RbNaPo (P4/nmm) by mBEEF => E_f -0.96 eV per atom
Ta₃Mn₅Co₃Zn (P3m1) by LDA => electronic density of states near the Fermi level (within about 0.4 eV) 1.192 states/eV per atom, largest on-site spin moment 0.000 μB
InLuGe₂O₇ (C2/m) by PBEsol => average volume per atom 13.2 Å3/atom
MoPt₄Ni₃ (I4/mmm), P = 6 GPa by r2SCAN => ΔV/V0 -2.181 %
Xe (Fm3̄m) by r2SCAN+D3(BJ) => incompressibility 3 GPa; vs observed: Xe (solid, Fm-3m): bulk modulus = 3.63 GPa (4 K, piston-cylinder compression)
ordered Fe₃Sn₀.₅Si₀.₅ (P4/mmm), +2.4% strain applied along the [110] axis by PBEsol => electronic density of states near the Fermi level (within about 0.2 eV) 0.809 states/eV per atom, spin polarization near EF -23.21 %, largest on-site spin moment 2.610 μB, strain energy 1.879 meV/atom, uniaxial stress (tension positive) 1.486 GPa
VW (R3̄m) by PBEsol => E_f 0.31 eV per atom
Ba₆SbP₅ (P31m) by BLYP => E_f -1.21 eV per atom
VMnNi₂ (I4/mmm) by PBEsol+SOC (remark: doubtful) => electronic density of states near the Fermi level (within about 0.2 eV) 0.774 states/eV per atom, largest on-site spin moment 2.382 μB, largest absolute orbital contribution to an atom's magnetic moment 0.017 μB
monoclinic LaTaO₄ by HSE06 => calculated energy gap 4.98 eV
WVSi₄C₆ (P3m1) by HSE06 => electronic density of states near the Fermi level (within about 0.4 eV) 0.205 states/eV per atom
LaSeH (P6̄m2) by BEEF-vdW => incompressibility 69 GPa
MgMnSi (P4/nmm), +1.2% strain applied along the [001] axis by PBEsol => net magnetization 0.57 μB per atom
Ba₈LaYO₁₀ (P4) by r2SCAN => average volume per atom 19.9 Å3/atom
UFe₄C₄ (I4/m) by r2SCAN (remark: doubtful: the cell is unstable against strain in DFT) => GH 92.46 GPa, VRH Young's modulus 240.8 GPa, stiffness matrix element C11 331.8 GPa, stiffness matrix element C12 146.6 GPa, stiffness matrix element C13 147.8 GPa, stiffness matrix element C33 285.3 GPa
Co₂IrAl₄ (R3̄m), lattice fixed to that of Co₂NiAl₄ by MACE-MPA-0 (machine-learned potential) => incompressibility 216 GPa